Calculations on a (010)-oriented HfP6Y5 surface (C2/m) (11.7 Å thick film) with DFT (PBEsol) yield a surface energy of 1.59 J/m2.
Calculations on the (110) surface of ZrNb4Mn5 (P4/mmm) (6.5 Å film) with HSE06 hybrid DFT (remark: doubtful: it includes the strain energy of another functional's geometry) yield a surface energy of 1.28 J/m2.
Calculations on a (010)-oriented As4Sc5Se surface (Immm) (5.4 Å thick film) with BEEF-vdW (remark: doubtful: it includes the strain energy of another functional's geometry) yield a surface energy of 0.65 J/m2.
Calculations on the (110) surface of Ba2SrMg (P4/mmm) (9.2 Å film) with MS0 (remark: doubtful: it includes the strain energy of another functional's geometry) yield a surface energy of 0.37 J/m2.
With HSE06 hybrid DFT, we obtain for a (100)-oriented monoclinic lutetium sesquioxide surface (C2/m) (17.9 Å thick film) a surface energy of 1.25 J/m2.
Calculations on a (11-20)-oriented F6PdZn surface (R-3) (12.5 Å thick film) with PET-OMat-S+D3(BJ) (machine-learned potential) yield a surface energy of 0.83 J/m2.
Calculations on a (010)-oriented F8Ga2Ti surface (C2/m) (10.3 Å thick film) with DFT (PBEsol) yield a surface energy of 0.36 J/m2.
With PET-MAD-S 1.6 (machine-learned potential), we obtain for the (100) surface of Hf4RuRh3 (I4/mmm) (4.5 Å film) a surface energy of 1.79 J/m2.
With DFT (PBEsol), we obtain for a (10-10)-oriented Co3La2Ru surface (P63/mmc) (13.3 Å thick film) a surface energy of 1.28 J/m2.
With DFT (PBEsol), we obtain for a (10-10)-oriented CoPdSn2 surface (P-3m1) (13.6 Å thick film) a surface energy of 1.24 J/m2.
Calculations on a (010)-oriented Cd2PbSeTe2 surface (Cm) (4.5 Å thick film) with r2SCAN+SOC (remark: doubtful: it includes the strain energy of another functional's geometry) yield a surface energy of 0.22 J/m2.
With HSE06 hybrid DFT, we obtain for a (010)-oriented Ca3Pd2Sn3 surface (C2/m) (6.9 Å thick film) (remark: doubtful: it includes the strain energy of another functional's geometry) a surface energy of 1.11 J/m2.
With MACE-MPA-0 (machine-learned potential), we obtain for the (110) surface of tetragonal CeC2 (I4/mmm) (7.9 Å film) a surface energy of 0.84 J/m2.
Calculations on the (11-20) surface of Ga5N2As2Sb (R3m) (3.7 Å film) with WC (remark: doubtful: it includes the strain energy of another functional's geometry) yield a surface energy of 0.16 J/m2.
Calculations on a (001)-oriented Ge2NiPd2V surface (P-4m2) (19.9 Å thick film) with r2SCAN meta-GGA (remark: doubtful: it includes the strain energy of another functional's geometry) yield a surface energy of 0.88 J/m2.
Calculations on the (100) surface of FeRhPd (P4/nmm) (5.4 Å film) with r2SCAN meta-GGA (remark: doubtful: it includes the strain energy of another functional's geometry) yield a surface energy of 1.95 J/m2.
Calculations on a (010)-oriented AlPd2Sr surface (Pmmn) (13.7 Å thick film) with MACE-MPA-0 (machine-learned potential) yield a surface energy of 0.97 J/m2.
Calculations on a (100)-oriented Ir5Rh4 surface (I4/mmm) (16.1 Å thick film) with r2SCAN meta-GGA yield a surface energy of 2.79 J/m2.
Calculations on the (110) surface of Ba2Sn3O8 (C2/m) (17.1 Å film) with optPBE-vdW (remark: doubtful: it includes the strain energy of another functional's geometry) yield a surface energy of 0.87 J/m2.
With vdW-DF3-opt2, we obtain for the (010) surface of Ga3Al2N2Sb3 (Cm) (7.7 Å film) (remark: doubtful: it includes the strain energy of another functional's geometry) a surface energy of 0.25 J/m2.
With DFT (PBEsol), we obtain for the (010) surface of Ca6PdAu5 (Cmmm) (22.6 Å film) a surface energy of 0.73 J/m2.
With HSEsol, we obtain for the (001) surface of Ni8Ga2Sb (C2/m) (10.9 Å film) (remark: doubtful: it includes the strain energy of another functional's geometry) a surface energy of 2.19 J/m2.
Calculations on a (110)-oriented Ca2GaSr surface (P4/mmm) (7.9 Å thick film) with PET-OMat-S (machine-learned potential) yield a surface energy of 0.40 J/m2.
Calculations on a (100)-oriented Ce2Cu2Mg surface (P4/mbm) (3.9 Å thick film) with r2SCAN+SOC (remark: doubtful: it includes the strain energy of another functional's geometry) yield a surface energy of 1.14 J/m2.
Calculations on the (11-20) surface of Ca4Ag2InGa (R-3m) (10.4 Å film) with PET-MAD-S 1.6 (machine-learned potential) yield a surface energy of 0.67 J/m2.
Calculations on the (010) surface of Ru2CoNiGe4 (Cm) (3.7 Å film) with HSE06 hybrid DFT (remark: doubtful: it includes the strain energy of another functional's geometry) yield a surface energy of 1.62 J/m2.
Calculations on a (0001)-oriented Fe3Pt surface (P63/mmc) (10.6 Å thick film) with DFT (PBEsol) yield a surface energy of 2.19 J/m2.
Calculations on the (111) surface of K2IrBr6 (Fm-3m) (17.6 Å film) with MACE-MPA-0 (machine-learned potential) yield a surface energy of 0.00 J/m2.
With DFT (PBEsol), we obtain for the (100) surface of YCu2Si2 (I4/mmm) (3.9 Å film) a surface energy of 1.78 J/m2.
With r2SCAN meta-GGA, we obtain for the (10-10) surface of CaPd4Ga2Al (R-3m) (5.0 Å film) a surface energy of 1.10 J/m2.
Calculations on a (001)-oriented F6SnSr surface (Fm-3m) (13.1 Å thick film) with DFT-LDA (remark: doubtful: it includes the strain energy of another functional's geometry) yield a surface energy of 0.34 J/m2.
With r2SCAN meta-GGA, we obtain for a (100)-oriented tetragonal thallium monosulfide surface (I4/mcm) (7.7 Å thick film) a surface energy of 0.19 J/m2.